Calculated properties

triclinic BaAg2GaF8 (space group P-1) by r2SCAN meta-GGA -> elastic stiffness constant C11 74.1 GPa, elastic stiffness constant C12 37.0 GPa, elastic stiffness constant C13 44.4 GPa, elastic stiffness constant C22 67.2 GPa, elastic stiffness constant C23 24.4 GPa, elastic stiffness constant C33 93.8 GPa
monoclinic Mg2Ni2Ga (space group C2/c) by r2SCAN meta-GGA -> density of states at the Fermi level 0.33 per eV per atom
tetragonal Ba2CaAg3Bi4 (space group P-4m2) by r2SCAN+rVV10 -> average net Bader charge per Ba atom 1.32 e, average net Bader charge per Ca atom 1.34 e, average net Bader charge per Ag atom -0.32 e, average net Bader charge per Bi atom -0.75 e
triclinic C14H18ClNO3 (space group P-1) by r2SCAN+rVV10 -> nearest-neighbour bond length d(H–N) 1.02 Å, nearest-neighbour bond length d(C–H) 1.08 Å, nearest-neighbour bond length d(C–O) 1.21 Å, nearest-neighbour bond length d(C–N) 1.37 Å, C–C nearest-neighbor distance 1.38 Å, nearest-neighbour bond length d(C–Cl) 1.75 Å
tetragonal Ti2Ge (space group P4/nmm) by r2SCAN meta-GGA -> G-modulus 58.4 GPa, Young's modulus of elasticity 152 GPa, negative ratio of transverse to axial strain 0.30, volumetric mass density 5.70 g/cc, inverse volume compressibility 128 GPa, universal anisotropy index (5G_V/GR + KV/KR − 6) 3.8
orthorhombic InAl4Sb5 (space group Imm2) by r2SCAN+rVV10 -> ΔE(VB1–VB2) 0.00 eV
tetragonal BaMg2AgGe (space group I4mm) by r2SCAN meta-GGA -> ωp 3.95 eV, root mean square (RMS) electron velocity on the Fermi surface 6.12 ×10⁵ m/s, figure of merit ρ0λ 19.8 ×10⁻¹⁶ Ω m², lowest Drude plasma frequency 3.75 eV, maximum plasma frequency 4.32 eV, ρλ product along the best axis 19.7 ×10⁻¹⁶ Ω m²
tetragonal Ba4ZrTi3O12 (space group I4mm) by r2SCAN meta-GGA -> hole effective mass in the ab plane 1.2 mₑ
Ag4SiSe4 (space group Cm) by r2SCAN meta-GGA -> density-of-states mass of conduction electrons 0.27 mₑ, effective conduction band density of states (300 K) 3.6e+18 cm^-3, ΔE to next CB 1.82 eV, hole effective mass 1.6 mₑ, hole DOS mass mdh 3.5 mₑ, VB effective density of states at room temperature 1.6e+20 cm^-3
CaAu2Ga5 (space group C2/m) by r2SCAN meta-GGA -> 5d orbital population per Au atom (occupied states) 9.5, Au 5d-band center vs. EF (occupied states) -5.60 eV, 4s orbital population per Ga atom (occupied states) 1.2, Ga 4s-band center vs. EF (occupied states) -6.39 eV, 4p orbital population per Ga atom (occupied states) 2.2, Ga 4p-band center vs. EF (occupied states) -4.02 eV
monoclinic Ba2CrO4 (space group P2_1/c) by r2SCAN+U -> density-of-states mass of conduction electrons 1.5 mₑ, effective conduction band density of states (300 K) 4.7e+19 cm^-3, gap to the next-higher conduction band in the same spin channel 0.14 eV, hole effective mass 6.0 mₑ, hole DOS mass mdh 5.2 mₑ, VB effective density of states at room temperature 3e+20 cm^-3
triclinic C12H19NOZn (space group P-1) by r2SCAN+rVV10 -> electron effective mass at 14° from [1−11] 4.1 mₑ, effective electron mass at 20° to the b* axis 10 mₑ
trigonal Ni4B2S6O25 (space group P-3) by r2SCAN+U -> 2p orbital population per O atom (occupied states) 4.9, occupied O 2p band center relative to the valence band maximum -3.39 eV
LaPd2SnSb (space group P4/nmm) by r2SCAN meta-GGA -> average net Bader charge per La atom 1.60 e, average net Bader charge per Pd atom -0.80 e, average net Bader charge per Sn atom 0.18 e, average net Bader charge per Sb atom -0.19 e
hexagonal Sc2NiAl3 (space group P6_3/mmc) by r2SCAN meta-GGA -> CIELAB lightness 79, CIELAB a* (+ red, − green) -2, b* 5, CIELAB chroma 5
monoclinic La2AuZn2 (space group C2/m) by r2SCAN meta-GGA -> average Bader volume of La 25.4 Å³, average Bader volume of Au 28.1 Å³, average Bader volume of Zn 22.6 Å³
trigonal Ba3InTi2O9 (space group P-3m1) by r2SCAN meta-GGA -> ρλ figure of merit along the worst transport axis 86.7 ×10⁻¹⁶ Ω m², transport spin polarization -100 %
hexagonal La2Ag6Zn3 (space group P-62m) by r2SCAN meta-GGA -> ωp 3.52 eV, root mean square (RMS) electron velocity on the Fermi surface 4.16 ×10⁵ m/s, figure of merit ρ0λ 17.7 ×10⁻¹⁶ Ω m², lowest Drude plasma frequency 2.93 eV, maximum plasma frequency 4.46 eV, ρλ product along the best axis 11.3 ×10⁻¹⁶ Ω m²
tetragonal La5Ni2Ga (space group I4/mcm) by r2SCAN meta-GGA -> ε2^inter(0.5 eV) 103, ε2^inter(0.75 eV) 74, ε2^inter(1 eV) 54, ε2^inter(1.25 eV) 38, ε2^inter(1.5 eV) 32, ε2^inter(2 eV) 21
monoclinic Y2ZnSn (space group P2_1/m) by r2SCAN meta-GGA -> magnetization M 0.2 μ_B/atom
LaCrAl5 (space group P4/mmm) by r2SCAN meta-GGA -> ε2^inter(0.5 eV) 24, ε2^inter(0.75 eV) 26, ε2^inter(1 eV) 38, ε2^inter(1.25 eV) 48, ε2^inter(1.5 eV) 40, ε2^inter(2 eV) 28
monoclinic Rb3TbSc2Se6 (space group C2/m) by HSE06 hybrid DFT (remark: 4f levels left out) -> theoretical direct band gap 3.04 eV
orthorhombic NiCu (space group Pmma) by r2SCAN meta-GGA (remark: metallic, and in good metals electrons carry most of the heat) -> B/G 2.81, longitudinal acoustic velocity 5.46 km s⁻¹, speed of sound (transverse waves) 2.68 km s⁻¹, average sound speed v_avg 3.01 km s⁻¹, θD 404 K, minimal lattice thermal conductivity (k_min) 1.2 W/(m K)
tetragonal Ca2IrSi2 (space group P4/mbm) by r2SCAN meta-GGA -> absorption cross section per particle volume (C_abs/V) for a small sphere immersed in water, 400 to 700 nm 14 μm²/μm³, absorption cross section per particle volume (C_abs/V) for a small sphere immersed in water, 700 to 1350 nm 5.8 μm²/μm³